Computed values

At the PBEsol level, NaCl-type NaH (+1.2% strain applied along the [001] axis) shows an energy relative to the unstrained structure of 0.208 meV/atom and a uniaxial tensile stress (negative in compression) of 0.488 GPa. According to PBEsol, Cd₂InAl₃O₈ (space group Cm) ((001) plane strained biaxially by +4.5%) has a calculated direct gap Eg,dir of 0.952 eV. At the PBE level, PtNi₃Si₄ (space group Pmc2₁) (-1% strain applied along the [100] axis) shows a cell volume per atom of 13 Å3/atom. At the PBE level, RhCo (space group P6̄m2) ((0001) plane strained biaxially by +2%) shows a unit-cell parameter a of 2.713 Å, a lattice constant c of 4.147 Å, a theoretical density of 10.17 g/cc, an average nearest-neighbor distance of 2.599 Å, a minimum first-shell distance around Rh of 2.599 Å and a maximum first-shell bond length around rhodium of 2.713 Å. According to PBE, LaTaO₄ (space group P4̄m2) has a calculated bandgap of 2.0 eV. At the PBE level, Ta₃Ge₅ (space group P4/mmm) shows a D(E) averaged from about 0.2 eV below to about 0.2 eV above EF of 0.779 states/eV per atom. According to PET-OMAD-S (machine-learned potential), LuCu₂Li (space group Fm3̄m) has a lowest optical phonon frequency at Γ (imaginary shown as negative) of 92.44 1/cm. At the PBEsol level, TaNbAsP (space group Pmm2) (-1.6% uniaxial strain along [010]) shows a cell volume per atom of 16 Å3/atom.